Ru [P6_3/mmc], substitutional W solute on the Ru site at the (0001) deformation fault (I2) | PBEsol on r²SCAN geometries (remark: not checked against measurements) | segregation energy at the site closest to the fault plane (negative = bound): -0.087 eV
amorphous InGaZnO4 of low density (4.75 g/cm³), O atom (bonded to 2 Ga and 1 Zn at 1.82 to 2.01 Å) (the higher in coupling of 2 such), defect-free, quenched sample 2 | r²SCAN with semicore states (remark: such values missed their lab check; a learned potential made the glass) | ¹⁷O quadrupole coupling constant (C_Q): 5.87 MHz
monoclinic HfO2 [P2_1/c], vacancy-Si pair (Vac_O–Si_Hf), charge -1, spin 1/2, on the O site with 3 Hf at a mean 2.08 Å, about C1 symmetry, nucleus: Hf with 7 O at 2.03 to 2.25 Å, 3.41 Å from the atom with the most spin | r²SCAN on HSE06 geometries (remark: the isotropic part lacks core polarization) | A_iso(¹⁷⁷Hf): 17.1 MHz | ¹⁷⁷Hf dipolar HFC A_dip (A∥ = A_iso + 2A_dip): 0.76 MHz
gas-phase EI fragmentation MoF4Cl2 + e⁻ → [MoF4Cl]⁺ + Cl + 2e⁻ | PBE0-D3(BJ)//ωB97X-D3(BJ) (remark: not checked against measurements) | thermodynamic energy threshold E_thr at 0 K: 11.55 eV
gas-phase reaction ZnCl(OiPr) → ZnHCl + Me2CO | ωB97M(2)//PBE0-D3(BJ) (remark: not checked against measurements) | enthalpy of activation at 298 K (one step): 135.2 kJ mol⁻¹
clean tungsten (110) surface, reaction MoO2Cl2 → MoO2Cl* + Cl* at a full inhibitor layer of acetic acid (bound by AcOH → C2H3O2* + ½ H2; 7.4 per nm²), 1.48 nm² slab cell, gas phase at 10 Pa | transition-state theory on rev-vdW-DF2//r²SCAN+rVV10 (remark: not checked against measurements; from a constrained structure, not a true saddle; the adsorbed precursor is ionized, so this holds only at about one per cell; the inhibitors move aside, over an unknown barrier; with estimated vibrations) | Arrhenius activation energy of the reaction from the adsorbed state at 400 °C: 1.83 eV | log10(k/s⁻¹) from the adsorbed state at 400 °C: -2.0 | log10 of the site-normalized forward reaction rate in s⁻¹ at 400 °C, treating the reaction as irreversible: -10.0
gas-phase reaction Sb(NEt2)3 → Sb(NHEt)(NEt2)2 + C2H4 | ωB97M-V//PBE0-D3(BJ) (remark: not checked against measurements) | enthalpy change of the reaction at 298 K: 77.3 kJ mol⁻¹ | reaction free energy at 298 K and 1 bar: 26 kJ mol⁻¹ | reaction free energy at 500 K and 1 bar: -10 kJ mol⁻¹ | reaction free energy at 700 K and 1 bar: -45 kJ mol⁻¹
amorphous SiO2 with 4.1 OH per 100 Å² of surface, reaction [C8H11O2Si]* + Mo(CO)6 → [C8H11O2Si]Mo(CO)5* + CO at a full inhibitor layer of trimethoxy(phenyl)silane (bound by SiPh(OMe)3 + H* → SiC8H11O2* + CH4O; 2.1 per nm²), less one molecule per cell,, 1.45 nm² supercell | r²SCAN+rVV10 (remark: one patch of a glass that a learned potential made; the reference layer relaxed to a lower form; the slab has a lower form) | net Bader charge of the reacting O atom at the TS: -1.41 e | net Bader charge of the reacting Mo atom at the TS: 1.45 e | net Bader charge of the reacting C atom at the TS: 1.16 e
polar orthorhombic (Pca21) HfO2 with Sc on 12.5% of the cation sites and F on 6.25% of the anion sites, stress-free, one quasi-random Hf28Sc4O60F4 cell | r2SCAN | direction-averaged clamped-strain static permittivity: 20.5 | κ along the long axis a (static, fixed strain): 18.5 | static dielectric constant along b at fixed strain: 21.3 | static dielectric constant along the polar c axis at fixed strain: 21.8
surface reaction PH_ad → H_ad + P_ad on the Ni termination of δ-Ni2Si(100) (unit cell with b < a < c) | optB88-vdW//rev-vdW-DF2 (remark: the same calculation in rev-vdW-DF2 missed its lab check) | activation energy from the adsorbed reactant: 0.13 eV
Ge–Si scission by OH⁻(aq) in SiGe underneath its native oxide (cluster model: Ge(OSiH3)2(SiH3)-SiH3), 3 extra explicit H2O, [etchant] = 1 M, associative pathway | ωB97M-V/SMD//B3LYP-D4 (remark: this method missed its lab check) | ΔG of the reactant complex vs. separated reactants (25 °C): 27.1 kJ mol⁻¹ | Gibbs energy of activation for TS1 measured from the separated reactants (Ge-O formation and H transfer, 25 °C): 29.4 kJ mol⁻¹ | Gibbs free energy of the first intermediate (adduct) relative to the separated reactants at 25 °C: -5.2 kJ mol⁻¹ | ΔG(IM2) relative to isolated reactants (bond cleaved, new group on central atom, T = 25 °C): 66.7 kJ mol⁻¹ | ΔG‡ for H transfer via TS3 measured from the separated reactants at 25 °C: 68.8 kJ mol⁻¹ | Gibbs energy ΔG of the post-reactive complex relative to the reactants at infinite separation (25 °C): -26.2 kJ mol⁻¹
gaseous Hf(OH)3, name: trihydroxohafnium | ωB97M-V//ωB97X-D3(BJ) (remark: not checked against measurements) | vertical IE: 6.60 eV | adiabatic IP: 6.38 eV | vertical electron affinity EA_v: 0.25 eV | EA_ad: 0.44 eV | vertical detachment energy (VDE) of the anion: 1.12 eV